Ga2 O5 Si1 (Cmcm) | r²SCAN | V/N: 10.0 Å³ per atom
W3MoSe3Te5 (P3m1), V substituting for W (next to 6 Se), 1 in 9 | r²SCAN+rVV10 (remark: doubtful) | cell spin magnetic moment: 0.241 μ_B | largest atomic spin magnetic moment: 0.410 μ_B
MgZr3 (Pmmn), (001) surface, 11.0 Å film | r²SCAN+SOC | DOS near EF (about ±0.2 eV): 0.878 states/eV per atom
calcium digermanide (P3̄m1), neutral Ge-site vacancy (site 3 of 4), 36-atom cell, Ge-rich | r²SCAN | formation energy E_f: 2.30 eV